Simulation summary

## tetragonal scheelite bismuth vanadate in I4₁/a, ε = +2% along [001], all other strain components zero
hybrid DFT (HSE06) results
calculated band gap E_g: 3.4 eV

## MgPb₂ZnSe₄ in P4̄2m, constrained to the MgCd₂ZnSe₄ lattice
HSEsol results
calculated minimum vertical band gap: 1.021 eV

## TaNbCo₄B₄ in Cmmm
hybrid DFT (HSE06) results
density of states within about 0.4 eV of the Fermi energy: 0.320 states/eV per atom
arithmetic mean of the Voigt and Reuss shear moduli: 210.1 GPa
E_VRH: 516.2 GPa
maximum phonon frequency at Γ (simulation cell): 628.5 cm-1
E_mix (ref. NbCo₂B₂ and TaCo₂B₂, both I4/mmm): -0.790 meV per atom
Poisson's ratio (Voigt–Reuss–Hill average): 0.228

## Ge₂STeSe₂ in Cm
DFT (LDA) results
remark: doubtful: it includes the strain energy of another functional's geometry
formation energy per atom: -0.1 eV/atom